Simulation summary

formula	space group	method	result
LiMgZnVO₄	No. 76	r2SCAN+U	computed least direct gap 1.47 eV
CsKH₂	No. 194	hybrid DFT (HSE06)	computed least direct gap 3.50 eV
LuBiF₆	No. 26	hybrid DFT (HSE06)	computed band gap 6.48 eV
Cs₅CoO₄	No. 82	DFT (PBE)	density 3.53 g/cm³; cohesive energy 3.19 eV/atom; states at Fermi level 0.70 per eV per atom